First-principles data

crystal	space group	case	functional	remark	result
Ta3GaB3	Imm2	-	PET-OMAD-S (machine-learned potential)	doubtful: it relaxed to a cell whose proportions differ from the given one's by over 8%	polycrystalline shear modulus in the Voigt-Reuss-Hill approximation 106.0 GPa; aggregate Young's modulus Y (VRH) 268.9 GPa; max. Γ phonon freq. (computed cell) 632.3 cm-1; mixing energy relative to Ta<sub>3</sub>B<sub>4</sub> and Ta<sub>3</sub>Ga<sub>4</sub> in the Immm structure 148.7 meV per atom; Poisson's ratio (Voigt–Reuss–Hill average) 0.269; polycrystalline P-wave velocity 5.101 km s⁻¹
scandium gold sulfide (ScAuS<sub>2</sub>)	P3m1	-	optB88-vdW	without LO-TO splitting	top zone-centre optical mode 372 cm-1
BaSr2CaO4	P4/mmm	-	SevenNet-0 (machine-learned potential)	-	polycrystalline shear modulus in the Voigt-Reuss-Hill approximation 43.82 GPa; aggregate Young's modulus Y (VRH) 111.7 GPa; max. Γ phonon freq. (computed cell) 318.9 cm-1; Poisson's ratio (Voigt–Reuss–Hill average) 0.275; polycrystalline P-wave velocity 5.444 km s⁻¹; v<sub>t</sub> (polycrystal) 3.034 km s⁻¹
triclinic magnesium pyrovanadate	-	ε_[100] = +1.6%, uniaxial	PBEsol	without LO-TO splitting	top zone-centre optical mode 1017 cm-1
lithium manganese antimonide (LiMnSb)	P4/nmm	-	r2SCAN	not the ground state	calculated bandgap 0.0 eV
strontium cadmium copper oxide (SrCdCu<sub>4</sub>O<sub>6</sub>)	Pmm2	(001) in-plane biaxial strain of +2.4%	r2SCAN+D3(BJ)	-	mean density of states in a window of roughly ±0.4 eV centred on E<sub>F</sub> 0.299 states/eV per atom; strain energy E<sub>s</sub> 10.79 meV per atom; direction-averaged in-plane stress σ<sub>ip</sub> (positive for tension) 5.978 GPa
titanium iridium cobalt germanide (TiIrCoGe)	I-4m2	-	LDA	-	formation energy from the elements -0.6 eV/atom
Y3RhZn2	P4/mmm	-	MACE-MPA-0 (machine-learned potential)	-	formation energy from the elements -0.5 eV/atom